r2SCAN+rVV10 predicts that the reaction C4H11O3Si* + H* → C4H10 + H2O3Si* at a full inhibitor layer of butyltrihydroxysilane (bound by Si(nBu)(OH)3 + OH* → SiC4H11O3* + H2O; 4.2 per nm²) on amorphous HfO2 surface with an OH density of 6.7 nm⁻² (1.19 nm² periodic slab model) (remark: this method missed its lab check on layers' densities and losses; one patch of a glass that a learned potential made; other bonds change too) has an energy change of reaction, with the products still adsorbed of 0.30 eV, a ΔEr (gaseous product desorbed) of 0.47 eV and a desorption energy E_des of the gas-phase product of 0.17 eV.